Calculated properties

SrMgAg2Ga in Imm2 by r2SCAN => mean Bader effective charge Q_B of Sr 1.38 e, mean Bader effective charge Q_B of Mg 1.43 e, mean Bader effective charge Q_B of Ag -0.95 e, mean Bader effective charge Q_B of Ga -0.91 e
HfNbB2 in Amm2 by r2SCAN => hafnium 5d density of states at the Fermi energy per eV per hafnium atom 0.48, niobium 4d density of states at the Fermi energy per eV per niobium atom 0.63, boron 2p density of states at the Fermi energy per eV per boron atom 0.076
Cs2HgI2Br2 in P21/m by r2SCAN+rVV10 => theoretical E_g^dir (with SOC) 2.42 eV
Ag3VO4 in I-42m by r2SCAN shifted to the HSE06 gap => theoretical blueshift of the absorption onset from the bandgap 0.98 eV, absorption threshold for vertical transitions at α = 10 μm⁻¹ 3.95 eV, direct absorption coefficient at 589 nm 0.00 per μm, ideal solar cell efficiency η (thickness L = 0.5 μm, direct absorption) 6.9 %
LaY₂Pd in P4/mmm by r2SCAN => mean Bader effective charge Q_B of La -0.22 e, mean Bader effective charge Q_B of Y 1.12 e, mean Bader effective charge Q_B of Pd -2.02 e
CsNaHgS₂ in Cmme by r2SCAN+rVV10 => Pugh's ratio B/G 1.95, longitudinal speed of sound 2.66 km s⁻¹, v_t 1.47 km s⁻¹, average speed of sound 1.64 km s⁻¹, characteristic Debye temperature Θ 158 K, minimum lattice thermal conductivity κ_min 0.33 W m⁻¹ K⁻¹
Ag₆MoBr₁₂ in R3̄ by HSE06 => theoretical spin-resolved band gap (one channel) 1.60 eV
Mg₅Rh₆As in Immm by r2SCAN => real dielectric function ε_1(633 nm) -4.2, ε″(633 nm) 18
SrTl₃ in Pm3̄m by r2SCAN => shear modulus G 15.4 GPa, modulus of elasticity in tension 40.0 GPa, Poisson's ratio ν 0.30, theoretical density 9.61 g/cc, bulk modulus 33.1 GPa, universal elastic anisotropy (A_U) 0.28
Sr₄Mg₃Rh₂ in C2/m by r2SCAN => ⟨V_Bader⟩(Sr) 27.7 Å^3, ⟨V_Bader⟩(Mg) 23.0 Å^3, ⟨V_Bader⟩(Rh) 47.6 Å^3
TiSnS2 in P63/mmc by r2SCAN => enthalpy of formation -1.09 eV per atom
BaSr₃Ir in P2₁ by r2SCAN+rVV10 => electron occupation of the 5p subshell per barium atom 6.0, barium 5p band centre (filled states only, Fermi level at zero) -14.12 eV, electron occupation of the 5d subshell per iridium atom 8.9, iridium 5d band centre (filled states only, Fermi level at zero) -1.82 eV
Li₂BaSnTe₄ in I4̄2m by r2SCAN+rVV10 => energy above hull (E_hull) 2 meV per atom, cohesive energy (E_coh) 3.43 eV per atom, theoretical density 4.88 g/cc, formation enthalpy with spin-orbit coupling -1.058 eV per atom
FePd6Ga in P4/mmm by r2SCAN => real dielectric function ε_1(633 nm) -9.5, ε″(633 nm) 30
AgCrO₃F in C2/m by r2SCAN => theoretical band gap 1.66 eV
C₁₉H₁₁NO₂ in Pc by r2SCAN+rVV10 => conduction-band effective mass 12.00 m0
scandium nickel borocarbide in I4/mmm by r2SCAN => electron occupation of the 3d subshell per scandium atom 1.7, scandium 3d band centre (filled states only, Fermi level at zero) -3.37 eV, electron occupation of the 3d subshell per nickel atom 8.8, nickel 3d band centre (filled states only, Fermi level at zero) -2.79 eV, electron occupation of the 2p subshell per boron atom 2.7, boron 2p band centre (filled states only, Fermi level at zero) -5.19 eV
NbCoNiIn in F4̄3m by r2SCAN => net magnetization 0.00 Bohr magnetons per atom
CaY₃Ni₈ in R3m by r2SCAN => volume 15.0 Å3/atom
La4Ga2O in I4/mmm by r2SCAN => Im ε_inter at ħω = 0.5 eV 38, Im ε_inter at ħω = 0.75 eV 40, Im ε_inter at ħω = 1 eV 25, Im ε_inter at ħω = 1.25 eV 26, Im ε_inter at ħω = 1.5 eV 23, Im ε_inter at ħω = 2 eV 17
BaAu₂SnSb in I4̄m2 by r2SCAN+rVV10 => volume 26.4 Å3/atom
Na5Eu4Si4O16F in I-4 by r2SCAN => conduction-band effective mass 29.00 m0
Ba₂SmBiO₆ in R3̄ by r2SCAN shifted to the HSE06 gap => ordinary refractive index at 589 nm 2.10, refractive index n_c at 589 nm 2.07
TcIBr3 in Cc by r2SCAN+rVV10 => conduction-band effective mass 5.90 m0
CaPtAl2Si in I4mm by r2SCAN => real dielectric function ε_1(633 nm) 12, ε″(633 nm) 22
C₁₃H₁₉NO₃ in P2₁ by r2SCAN+rVV10 => ΔE(VB1–VB2) 0.00 eV
CaPd₂Si in Pnma by r2SCAN => second-order elastic constant C44 33.0 GPa, second-order elastic constant C55 54.0 GPa, second-order elastic constant C66 41.9 GPa
Cu5Si in Cmmm by r2SCAN => Im ε_inter at ħω = 3 eV 9.8, Im ε_inter at ħω = 5 eV 7.1
RbGd(SO₄)₂·H₂O in P2₁/c, 155Gd Mössbauer spectroscopy by r2SCAN => Gd IS (vs. SmPd₃ source) 0.61 mm/s, electric quadrupole interaction parameter eQV_zz for gadolinium -1.80 mm/s, EFG tensor eigenvalue V_zz for Gd -4.08 ×10²¹ V/m², EFG asymmetry parameter η at the Gd site 0.88
lanthanum pentaphosphate in P2₁/c by r2SCAN shifted to the HSE06 gap => absorption threshold for vertical transitions at α = 1 μm⁻¹ 7.61 eV, theoretical blueshift of the absorption onset from the bandgap 0.04 eV, absorption threshold for vertical transitions at α = 10 μm⁻¹ 7.92 eV, direct absorption coefficient at 589 nm 0.00 per μm, ideal solar cell efficiency η (thickness L = 0.5 μm, direct absorption) 0.0 %
BaMnO₂I in Cmcm by r2SCAN+U+rVV10 => volume 23.6 Å3/atom
Sc₂MgFeC in P4/mmm by r2SCAN => largest local spin moment inside an integration sphere 1.85 Bohr magnetons